DFT results

Formula & Space group & System & Functional & Remark & Result \\
\hline
gallium monoarsenide & - & Fe interstitial (Fe_i), charge state +1, 3 unpaired electrons, free-carrier scattering neglected & PBEsol (partly with r2SCAN force constants) + T-matrix and Boltzmann transport & the same calculation in r2SCAN missed its lab check on dopants that give free carriers; the defect's scattering is probably a little low; leaves out scattering by the defect's spin or reorientation; rough, as an atom is too loosely held to be harmonic; sensitive to a small gap between the defect's levels & lattice thermal conductivity (LTC) with 1 × 10^17 defects/cm^3 at T = 300 K 35.8 W m-1 K-1; lattice thermal conductivity κ_L (300 K, 1e18 defects/cm³) 34.8 W m-1 K-1; phononic thermal conductivity at 300 K with 1 × 10¹⁹ defects per cubic centimetre 29.9 W m-1 K-1; lattice thermal conductivity κ_L (300 K, 1e20 defects/cm³) 17.5 W m-1 K-1; κ_L at 300 K with 1 × 10²¹ defects/cm³ 6.13 W m-1 K-1 \\
a-In-Ga-O (cation ratio In:Ga = 1:2) & - & O atom (bonded to 3 Ga; 3.19 Å from the defect) at an O vacancy holding one H (charge -1; as H on metal; the missing O was bonded to 2 In and 2 Ga; nearest metals Ga at 1.9 Å, Ga at 2.4 Å, In at 2.5 Å, In at 2.6 Å and In at 2.7 Å) & LAK on r2SCAN geometries & such values missed their lab check; a learned potential made the glass; metals trap two of the electrons, and in HSE06 such forms are almost never as stable as charge +1; the sign means little, as η is near 1 & ¹⁷O quadrupolar coupling constant C_Q -4.55 MHz \\
single-atom F adsorbate on the mixed Ni+Si termination of NiSi(111) & - & - & optB88-vdW//rev-vdW-DF2 & the same calculation in rev-vdW-DF2 missed its lab check on binding energies & adsorption free energy in the harmonic approximation at 200 °C and 10 Pa -4.61 eV; adsorption free energy in the harmonic approximation at 300 °C and 10 Pa -4.40 eV; adsorption free energy in the harmonic approximation at 400 °C and 10 Pa -4.19 eV \\
amorphous Al2O3 film surface with an areal OH density of 7.2/nm² & - & reaction O-H* + SiMe2(nBu)(NMe2) → O-SiMe2(nBu)* + HNMe2 (SiMe2(nBu)(NMe2) = butyl(dimethylamino)dimethylsilane), cell footprint 2.22 nm², gas pressure set to 10 Pa & transition-state theory on HSE06-D3(BJ)//r2SCAN+rVV10 & r2SCAN+rVV10 missed its lab check on sticking probabilities; a lower path may exist; one patch of a glass that a learned potential made; the slab has a lower form & Arrhenius activation energy for reaction from the adsorbed state (250 °C) 1.02 eV; log10 k_fwd (k_fwd in s⁻¹, adsorbed reactant) at 250 °C 2.4; log10 of the backward rate constant (s⁻¹) at 250 °C -3.0; decadic logarithm of the reaction probability per incident molecule at 250 °C -6.0 \\
gas-phase reaction Ta(CH3)3Cl2 → Ta(CH2)(CH3)Cl2 + CH4 & - & - & RPBE//PBE0-D3(BJ) & not checked against measurements & reaction enthalpy at 298 K 25.6 kJ/mol \\
amorphous oxide with a metal composition of In:Ga:Zn = 1:1:2 & - & O atom (bonded to 2 In and 2 Zn; to 1 In and 2 Zn without the defect; 3.56 Å from the defect) at an O vacancy holding one H (charge -1; as H on metal; the missing O was bonded to 1 In, 1 Ga and 2 Zn; nearest metals Zn at 2.0 Å, Ga at 2.0 Å, In at 2.1 Å, Zn at 2.3 Å and Zn at 3.4 Å) & LAK on r2SCAN geometries & such values missed their lab check; a learned potential made the glass; it may ionize in a larger cell; metals trap two of the electrons, and in HSE06 such forms are almost never as stable as charge +1 & ¹⁷O quadrupolar coupling constant C_Q 2.02 MHz \\
wurtzite beryllium monoxide & - & Ru dopant on a Be site (RuBe), dopant-favourable growth limit, (Δμ_Ru, Δμ_Be) = (0, -4.16) eV with respect to the elements & r2SCAN with HSE06 band edges & not converged with the cell's size; not checked against measurements & defect formation energy at the valence band maximum (q = +1) 1.45 eV; defect formation energy at the valence band maximum (q = 0) 5.45 eV; defect formation energy at the valence band maximum (q = -1) 11.16 eV; defect formation energy at the valence band maximum (q = -2) 18.91 eV; defect formation energy at mid-gap 5.45 eV \\
heavily doped SiGe (F-43m) with 3.12% substitution of Si by Sb ([Sb] = 7.3×10²⁰ cm⁻³) & - & ordered alloy, periodically repeated neutral dopants, lattice constants fixed at the undoped r2SCAN values, no SOC & HSE06 on r2SCAN geometries & not checked against measurements & dopant-induced VB edge shift (host-core reference) -0.035 eV; unfolded spectral weight of the valence band maximum 99 %; Sb contribution to the valence band maximum 2.9 %; ΔE_CBM (doped minus undoped, host cores aligned) -0.068 eV; CBM spectral weight 98 %; Sb character at the bottom of the conduction band 4.7 % \\
Rh on W(110) in pseudomorphic registry & - & 2 ML & r2SCAN+rVV10 & - & vacuum level relative to the Fermi level 5.05 eV; shortest distance between the first layer and substrate W atoms 2.63 Å; net atomic charge from Bader analysis, per first-layer atom -0.29 e; magnitude of the Hirshfeld spin population N↑ − N↓ per atom in the top layer 1.18 μ_B; ε_d − E_F (top layer) -1.73 eV \\
SiH2I adspecies on the Si termination of Mo3Si(110) & - & - & r2SCAN+rVV10//rev-vdW-DF2 & the same calculation in rev-vdW-DF2 missed its lab check; some starts fell apart, so it may be short-lived & E_form (ref. SiH4(g), HI(g), H2(g)) -1.99 eV \\
underdense amorphous InGaZnO4 of density 4.75 g/cm³ & - & O atom (neighbours Ga at 1.87 Å (which has 4 O), Ga at 2.03 Å (4 O), In at 2.21 Å (5 O), In at 2.28 Å (5 O); 2.63 Å from the defect) at interstitial H (charge -1; as H on metal; nearest metals Ga at 1.6 Å, In at 2.6 Å, Zn at 2.7 Å, In at 3.4 Å and Ga at 3.6 Å) & LAK ΔSCF on r2SCAN geometries & not checked against measurements; a learned potential made the glass; usually not the lowest form at this charge; without the cell's charged background, about 0.2 eV higher per unit of positive charge & O 1s XPS binding energy shift vs. the mean over O atoms in the defect-free film 0.35 eV \\
gas-phase ion-pair formation e⁻ + S2 → S⁺ + S⁻ + e⁻ & - & parent molecule: disulfur & B2GP-PLYP-D3(BJ)//ωB97X-D3(BJ) & not checked against measurements & thermochemical threshold at 0 K 12.61 eV \\
clean Si0.5Ge0.5(001)-2×1 & - & band of the symmetric Si-H stretch of SiH3 bonded to Si (one mode per cell) at the reacting site after the step SiH4(g) → SiH3* + H* (at the two atoms of one dimer (bare Si and bare Si)), simulation cell of 2.5 nm² & r2SCAN+rVV10 & the product may have lower forms & mean internuclear distance r of the bonds taking part in the stretch 1.487 Å; Cartesian interatomic force constant along the bond 16.5 eV/Å² \\
DMAS on bare Ru(0001) & - & coverage 0.99 per nm², reacted: split into SiC2H6N (on Ru) and 3 × H (on Ru), 3 Si-H bonds opened & rev-vdW-DF2 & the same calculation in r2SCAN+rVV10 missed its lab check & ΔE_ads, reactive, from the gas phase (exothermic < 0) -3.88 eV \\
amorphous oxide with a metal composition of In:Ga:Zn = 3:1:2 & - & 13 O atoms (those within 4 Å of the defect) at an O vacancy (charge 0; the missing O was bonded to 1 In, 1 Ga and 2 Zn; nearest metals Ga at 1.7 Å, Zn at 1.8 Å, Zn at 1.9 Å, In at 2.6 Å and Ga at 3.3 Å) & DFT-r2SCAN & not checked against measurements; a learned potential made the glass & average initial-state O 1s BE shift vs. the same atoms in the defect-free cell 0.06 eV \\
elemental silicon & - & Se–F defect pair (Se_Si–F_i), C1 geometry, q = +1 & PBEsol at r2SCAN's lattice & - & length of the F–Si bond at the defect center in a supercell of 64 lattice sites with single-k-point sampling 1.637 Å \\
W(001)/orthorhombic Hf0.5Zr0.5O2/W(001) stack with 6.0 extra O atoms per nm² & - & Hf atom (bonded to 7 O at 2.09 to 2.27 Å; 2.3 Å from the defect's centre; 2.8 Å into the orthorhombic Hf0.5Zr0.5O2 from the electrode's outer plane that the polarization points away from) at an O vacancy (3.9 Å into the orthorhombic Hf0.5Zr0.5O2 from the electrode's outer plane that the polarization points away from) in a stack & DFT-r2SCAN & one small model of the interface; the stack has a lower, rebuilt form; includes a wider rearrangement of the stack & q_Bader(Hf) in the ground state 2.71 e; electron gain Δn at the core-hole site (bands within ~1 eV of E_F) 0.41 \\
first transition state in the aqueous oxidation of the Ge-Ge bond of GeH(GeH3)(OH)-GeH3 (a cluster model of germanium) by peracetic acid & - & 3 further explicit waters, etchant at 1 mol/L, multistep oxidation; at this point: Ge-O forms and 2 H transfers & B3LYP-D4/C-PCM & - & d(Ge–Ge) for the bond to the leaving group 2.437 Å; magnitude of the imaginary vibrational frequency 87 cm-1; length of the partially formed Ge-O bond 2.360 Å; angle between the forming bond and the leaving-group bond 89 deg \\
heavily iodine-doped ZnO (P63mc, 6.25% of the oxygen replaced, 2.6×10²¹ dopant atoms/cm³) & - & neutral dopants in a periodic supercell, undoped r2SCAN lattice parameters, without SOC & TASK on r2SCAN geometries & not checked against measurements; the mass is rough, as the band is strongly mixed & ratio of doped to pristine band group velocity at the Fermi level, with supercell folding corrected for 0.95 \\
Σ41 (910)[001] symmetric tilt grain boundary in bcc Mo & - & - & RPBE & the same calculation in r2SCAN missed its lab check; may depend on the cell's size & GBE (grain boundary energy) 1.406 J m-2 \\
(-111) facet of monoclinic HfO2 hydroxylated to 2.3 terminal and 2.3 bridging OH sites per nm² & - & band of the O-H stretch of hydrogen-bonded OH bonded to two Hf (one mode per cell) at the reacting site after the step O-H* + SiMe3Cl → O-SiMe3* + HCl, simulation cell of 1.3 nm² & DFT-PBEsol & the product may have lower forms & mean internuclear distance r of the bonds taking part in the stretch 1.001 Å \\
O-deficient perovskite CaTiO3 with 1 O-site vacancy and 2 O-site N per 8 f.u. & - & minimum-energy configuration among those examined, symmetry P1, at zero applied stress & DFT-PBEsol & not checked against measurements & lowest non-acoustic phonon frequency at the gamma point (39-atom cell, LO-TO splitting omitted) 68 cm-1; highest Γ-point optical phonon frequency (39-atom cell, without LO-TO splitting) 988 cm-1 \\
gas-phase dissociative ionization e⁻ + WOF4(NHMe2) → WOF3(NHMe2) + F⁺ + 2 e⁻ & - & - & ωB97M-V//ωB97X-D3(BJ) & not checked against measurements & thermochemical threshold at 0 K 22.31 eV \\
amorphous oxide with a metal composition of In:Ga:Zn = 10:1:1 & - & In atom (bonded to 6 O; 2.97 Å from the defect) at an O vacancy holding two H (charge 0; as two H on metals; the missing O was bonded to 4 In; nearest metals In at 2.1 Å, In at 2.2 Å, In at 2.3 Å, In at 2.3 Å and In at 3.4 Å) & LAK on r2SCAN geometries & such values missed their lab check, which had only other elements; a learned potential made the glass & ¹¹⁵In quadrupolar coupling constant C_Q -177 MHz \\
Si3Ge (P-4m2) with Sb on 0.694% of the Si sites (2.5×10²⁰ cm⁻³) & - & ordered alloy, periodic array of neutral dopants, site beside 2 Si and 2 Ge, at the undoped r2SCAN lattice, site symmetry mm2 & DFT-r2SCAN & the same calculation in HSE06 missed its lab check; another form is close in energy, and other methods may prefer it & Δm*_opt/m*_opt due to SOC (rigid-band undoped host, same electron count) 0.0 % \\
HfSiO4 & I41/amd & interstitial H, net spin 0 μB at charge +1 and 1 μB at charge 0 & DD-r2SCAN & one charge is never the lowest (negative U); the carrier changes its orbital on the way; one vibration describes it poorly; from an extrapolated curve; such barriers missed their lab check, and real ones can be far lower & classical barrier to electron trapping by the defect in charge state +1, from configuration-coordinate curves 0.49 eV \\
elementary step Co(CH2CHCH2)(CO)* + * → Co(CO)* + CH2CHCH2* on Co(0001) & - & - & optB88-vdW//rev-vdW-DF2 & the same calculation in rev-vdW-DF2 missed its lab check; DFT didn't follow the whole path & activation energy from the adsorbed reactant 0.56 eV \\
gaseous Zr(MeCp)2 & - & name: bis(methylcyclopentadienyl)zirconium & ωB97X-D3(BJ) & - & stockholder (Hirshfeld) charge on Zr 0.27 e; Hirshfeld charge on each methylcyclopentadienyl ligand -0.14 e; Hirshfeld spin population on the Zr atom 1.50; Hirshfeld spin population on each methylcyclopentadienyl ligand 0.25 \\
Mg-doped rutile TiO2 with 1 Mg replacing Ti and 1 O vacancy per 8 formula units & - & most energetically favorable configuration examined, (110) film with 0% biaxial misfit strain, symmetry Cm, ideal rutile parent-cell axes a ≤ b & PBEsol on r2SCAN+rVV10 geometries & not checked against measurements; for one orientation of the dopants & average a-axis dynamical effective charge of magnesium 2.36 e; mean Born effective charge Z*_bb of Mg 2.36 e; site-averaged BEC of Mg along c 2.37 e; average a-axis dynamical effective charge of titanium 5.50 e; mean Born effective charge Z*_bb of Ti 5.50 e; site-averaged BEC of Ti along c 6.42 e \\
amorphous HfAl2O5 network & - & reaction Al-O + NH3 → Al-NH2 + H-O of one molecule with one Al-O bond, scission of a representative 1.82 Å bond, with 5 O around the attacked aluminum and 3 Al around the leaving oxygen, whose other bonds lie 98° and 132° from it & transition-state theory on r2SCAN+rVV10 & not checked against measurements; a learned potential made the glass; other bonds change too; may be several orders of magnitude too high; the search is unsure in glasses with a metal; the attacked bond doesn't fully break; no tunnelling or back reaction & log₁₀ of the pseudo-first-order rate constant per bond in s⁻¹, in equilibrium with gas at 1 bar and 25 °C -44.9 \\
elementary step SiF(CH3)3* + * → SiF(CH3)2* + CH3* on Ir(111) & - & - & RPBE//rev-vdW-DF2 & - & E_TS − E(gas-phase reactant) 1.77 eV \\
gas-phase reaction Hf(OMe)4(AsH3) → Hf(OMe)4 + AsH3 & - & - & PBE0-D3(BJ) & - & reactant Hf-As distance to the leaving group 3.603 Å; total Wiberg-Mayer bond index to the leaving ligand 0.07; relaxed force constant of the bond that breaks 4 N/m; total Bader charge of the departing ligand in the reactant complex 0.02 e; D_e (frozen fragment geometries) 19 kJ/mol \\